Calculations on an isolated neutral S–Fe atom pair (best candidate found for the electronic ground state) with scalar-relativistic r2SCAN yield a HOMO energy at 1.1 Å of -5.12 eV, a HOMO energy at 1.2 Å of -4.81 eV, a HOMO energy at 1.3 Å of -4.74 eV, a HOMO energy at 1.4 Å of -4.77 eV, a HOMO energy at 1.5 Å of -4.87 eV and a HOMO energy at 1.6 Å of -4.90 eV.
With scalar-relativistic r2SCAN, we obtain for an isolated neutral B–Xe atom pair (best candidate found for the electronic ground state) a HOMO energy at 1 Å of -3.62 eV, a HOMO energy at 1.1 Å of -3.57 eV, a HOMO energy at 1.2 Å of -3.58 eV, a HOMO energy at 1.3 Å of -3.63 eV, a HOMO energy at 1.4 Å of -3.69 eV and a HOMO energy at 1.5 Å of -3.75 eV.
Calculations on an isolated neutral Lu–Au atom pair (best candidate found for the electronic ground state) with scalar-relativistic r2SCAN yield a HOMO energy at 1.6 Å of -3.61 eV, a HOMO energy at 1.8 Å of -3.72 eV, a HOMO energy at 2 Å of -3.87 eV and a HOMO energy at 2.2 Å of -4.04 eV.
With scalar-relativistic r2SCAN, we obtain for an isolated neutral Nb–Xe atom pair (best candidate found for the electronic ground state) a HOMO energy at 1.4 Å of -4.44 eV, a HOMO energy at 1.5 Å of -4.04 eV, a HOMO energy at 1.6 Å of -3.80 eV, a HOMO energy at 1.8 Å of -3.57 eV, a HOMO energy at 2 Å of -3.49 eV and a HOMO energy at 2.2 Å of -3.29 eV.
With scalar-relativistic r2SCAN, we obtain for an isolated neutral Cl–Ru atom pair (best candidate found for the electronic ground state) a HOMO energy at 2 Å of -4.74 eV.
Calculations on an isolated neutral W–Pt atom pair (best candidate found for the electronic ground state) with scalar-relativistic r2SCAN yield a HOMO energy at 1.6 Å of -3.92 eV, a HOMO energy at 1.8 Å of -4.12 eV, a HOMO energy at 2 Å of -3.92 eV and a HOMO energy at 2.2 Å of -4.35 eV.
Calculations on an isolated pair of neutral Ba and Bi atoms (lowest electronic state found) with scalar-relativistic r2SCAN yield a HOMO energy at 0.4 Å of -2.53 eV, a HOMO energy at 0.45 Å of -2.42 eV, a HOMO energy at 0.5 Å of -1.93 eV, a HOMO energy at 0.6 Å of -2.72 eV, a HOMO energy at 0.7 Å of -3.22 eV and a HOMO energy at 0.8 Å of -3.37 eV.
Calculations on an isolated neutral Be–B atom pair (best candidate found for the electronic ground state) with scalar-relativistic r2SCAN yield a HOMO energy at 1.2 Å of -5.44 eV, a HOMO energy at 1.3 Å of -5.66 eV, a HOMO energy at 1.4 Å of -5.49 eV and a HOMO energy at 1.5 Å of -5.28 eV.
Calculations on an isolated neutral Mg–Ta atom pair (best candidate found for the electronic ground state) with scalar-relativistic r2SCAN yield a HOMO energy at 0.6 Å of -4.17 eV, a HOMO energy at 0.7 Å of -3.85 eV, a HOMO energy at 0.8 Å of -3.52 eV, a HOMO energy at 0.9 Å of -3.22 eV, a HOMO energy at 1 Å of -3.51 eV and a HOMO energy at 1.1 Å of -3.59 eV.
Calculations on an isolated neutral N–Kr atom pair (best candidate found for the electronic ground state) with scalar-relativistic r2SCAN yield a HOMO energy at 0.125 Å of -3.82 eV, a HOMO energy at 0.15 Å of -3.78 eV, a HOMO energy at 0.2 Å of -3.68 eV, a HOMO energy at 0.25 Å of -3.54 eV, a HOMO energy at 0.3 Å of -3.54 eV and a HOMO energy at 0.35 Å of -4.09 eV.
With scalar-relativistic r2SCAN, we obtain for an isolated neutral Pd–Sb atom pair (best candidate found for the electronic ground state) a HOMO energy at 0.35 Å of -3.18 eV, a HOMO energy at 0.4 Å of -4.83 eV, a HOMO energy at 0.45 Å of -4.18 eV, a HOMO energy at 0.5 Å of -5.31 eV, a HOMO energy at 0.6 Å of -4.63 eV and a HOMO energy at 0.7 Å of -3.20 eV.
Calculations on an isolated neutral Ba–Ta atom pair (best candidate found for the electronic ground state) with scalar-relativistic r2SCAN yield a HOMO energy at 1.5 Å of -2.96 eV, a HOMO energy at 1.6 Å of -2.94 eV, a HOMO energy at 1.8 Å of -2.80 eV, a HOMO energy at 2 Å of -3.19 eV, a HOMO energy at 2.2 Å of -3.25 eV and a HOMO energy at 2.4 Å of -3.01 eV.
With scalar-relativistic r2SCAN, we obtain for an isolated neutral P–Cu atom pair (best candidate found for the electronic ground state) a HOMO energy at 0.5 Å of -6.46 eV, a HOMO energy at 0.6 Å of -6.51 eV, a HOMO energy at 0.7 Å of -6.42 eV, a HOMO energy at 0.8 Å of -6.22 eV, a HOMO energy at 0.9 Å of -5.74 eV and a HOMO energy at 1 Å of -5.36 eV.
With scalar-relativistic r2SCAN, we obtain for an isolated neutral Li–Al atom pair (best candidate found for the electronic ground state) a HOMO energy at 1.2 Å of -4.76 eV, a HOMO energy at 1.3 Å of -4.54 eV, a HOMO energy at 1.4 Å of -4.34 eV, a HOMO energy at 1.5 Å of -4.14 eV, a HOMO energy at 1.6 Å of -3.98 eV and a HOMO energy at 1.8 Å of -3.70 eV.
Calculations on an isolated neutral As–Mo atom pair (best candidate found for the electronic ground state) with scalar-relativistic r2SCAN yield a HOMO energy at 2.2 Å of -5.28 eV.
Calculations on an isolated pair of neutral He and Pd atoms (lowest electronic state found) with scalar-relativistic r2SCAN yield a HOMO energy at 0.07 Å of -5.51 eV, a HOMO energy at 0.1 Å of -5.52 eV, a HOMO energy at 0.125 Å of -5.55 eV, a HOMO energy at 0.15 Å of -5.57 eV, a HOMO energy at 0.2 Å of -5.60 eV and a HOMO energy at 0.25 Å of -5.61 eV.
Calculations on an isolated neutral O–Sn atom pair (best candidate found for the electronic ground state) with scalar-relativistic r2SCAN yield a HOMO energy at 0.5 Å of -2.43 eV, a HOMO energy at 0.6 Å of -2.38 eV, a HOMO energy at 0.7 Å of -2.89 eV, a HOMO energy at 0.8 Å of -3.15 eV, a HOMO energy at 0.9 Å of -3.27 eV and a HOMO energy at 1 Å of -3.00 eV.
With scalar-relativistic r2SCAN, we obtain for an isolated neutral As–Ba atom pair (best candidate found for the electronic ground state) a HOMO energy at 1.3 Å of -1.81 eV, a HOMO energy at 1.4 Å of -2.65 eV, a HOMO energy at 1.5 Å of -2.63 eV, a HOMO energy at 1.6 Å of -2.60 eV, a HOMO energy at 1.8 Å of -2.49 eV and a HOMO energy at 2 Å of -3.08 eV.
With scalar-relativistic r2SCAN, we obtain for an isolated pair of neutral Se and La atoms (lowest electronic state found) a HOMO energy at 2.2 Å of -3.47 eV.
With scalar-relativistic r2SCAN, we obtain for an isolated pair of neutral Mg and Tl atoms (lowest electronic state found) a HOMO energy at 1.2 Å of -5.17 eV, a HOMO energy at 1.3 Å of -4.92 eV, a HOMO energy at 1.4 Å of -4.74 eV, a HOMO energy at 1.5 Å of -4.60 eV, a HOMO energy at 1.6 Å of -4.47 eV and a HOMO energy at 1.8 Å of -4.24 eV.
With scalar-relativistic r2SCAN, we obtain for an isolated neutral H–Fe atom pair (best candidate found for the electronic ground state) a HOMO energy at 0.6 Å of -5.14 eV, a HOMO energy at 0.7 Å of -5.02 eV, a HOMO energy at 0.8 Å of -4.84 eV, a HOMO energy at 0.9 Å of -4.66 eV, a HOMO energy at 1 Å of -4.49 eV and a HOMO energy at 1.1 Å of -4.34 eV.
Calculations on an isolated neutral N–Se atom pair (best candidate found for the electronic ground state) with scalar-relativistic r2SCAN yield a HOMO energy at 0.4 Å of -3.28 eV, a HOMO energy at 0.45 Å of -3.44 eV, a HOMO energy at 0.5 Å of -3.16 eV, a HOMO energy at 0.6 Å of -2.86 eV, a HOMO energy at 0.7 Å of -3.68 eV and a HOMO energy at 0.8 Å of -3.28 eV.
Calculations on an isolated neutral Ag–W atom pair (best candidate found for the electronic ground state) with scalar-relativistic r2SCAN yield a HOMO energy at 0.9 Å of -3.98 eV, a HOMO energy at 1 Å of -4.18 eV, a HOMO energy at 1.1 Å of -4.40 eV, a HOMO energy at 1.2 Å of -4.52 eV, a HOMO energy at 1.3 Å of -4.27 eV and a HOMO energy at 1.4 Å of -4.42 eV.
With scalar-relativistic r2SCAN, we obtain for an isolated pair of neutral S and Cd atoms (lowest electronic state found) a HOMO energy at 0.6 Å of -2.73 eV, a HOMO energy at 0.7 Å of -4.26 eV, a HOMO energy at 0.8 Å of -6.39 eV, a HOMO energy at 0.9 Å of -7.00 eV, a HOMO energy at 1 Å of -7.30 eV and a HOMO energy at 1.1 Å of -7.04 eV.